DFT results

Formula & Symmetry & Functional & Result & measured \\
\hline
RbCuTe & Pmma & HSE06 & theoretical minimum direct band gap 1.99 eV & - \\
Li$_{3}$HS & P4/mbm & r2SCAN+rVV10 & theoretical minimum direct band gap 5.00 eV & - \\
cadmium hydroxychloride & P3m1 & HSE06 & theoretical minimum direct band gap 4.20 eV & - \\
strontium nitride iodide & P-3m1 & r2SCAN+rVV10 & theoretical minimum direct band gap 2.13 eV & - \\
CaMg(TeO$_{3}$)$_{2}$ & R-3 & HSE06 & theoretical minimum direct band gap 3.72 eV & - \\
alpha-TiNI & Pmmn & HSE06 & theoretical minimum direct band gap 0.54 eV & - \\
SbCl3 & P63/mmc & HSE06+D3 & theoretical minimum direct band gap 3.90 eV; crystal density 3.07 g/cm^3; E$_{compound}$ − E$_{competing}$ phases 193 meV/atom & SbCl3 (Pnma): density 3.14 g/cm³ (288 to 298 K) \\
Na2H2SeS & Pmc21 & HSE06 & theoretical minimum direct band gap 4.00 eV & - \\
LaGeAsO6 & P312 & HSE06 & theoretical minimum direct band gap 6.07 eV & - \\
ZnAu(CN)3 & Aem2 & HSE06 & theoretical minimum direct band gap 4.77 eV & - \\
Zr$_{2}$Se$_{3}$S$_{3}$ & Pm & HSE06+D3 & theoretical minimum direct band gap 1.49 eV; crystal density 5.09 g/cm^3; E$_{compound}$ − E$_{competing}$ phases 26 meV/atom & - \\
delafossite AgTaN$_{2}$ & R-3m & HSE06 & theoretical minimum direct band gap 2.08 eV & - \\